Task: estimate the RPBE result for interstitial H at a Σ5 (210)[001] symmetric tilt grain boundary in Cu3Au-structured Al3Sc (1 solute atom per 1.12 nm²) (remark: not checked against measurements).
Answer: energy of the solute at its most stable segregation site minus that at an interstitial site in bulk Al3Sc -0.45 eV

Task: estimate the DFT-PBEsol result for an interstitial C atom at the coincidence interface formed by the Al3Sc(111) and Ru(0001) surfaces (solute coverage 1 atom per 0.87 nm², 3:13 coincidence cell, 16.1° rotation, Ru strained 2.7% and 2.7%) (remark: not checked against measurements; an idealized interface, with no sites tried inside the Ru).
Answer: energy of the solute at its most stable segregation site minus that at an interstitial site in bulk Al3Sc -0.47 eV